{"compound": "HfZrGe2Si2", "space_group": "F222", "method": "GGA-PBE", "remark": "doubtful: it includes the strain energy of another functional's geometry", "ΔH_mix relative to ZrGeSi (F222) and HfGeSi (F222) [meV/atom]": -0.276}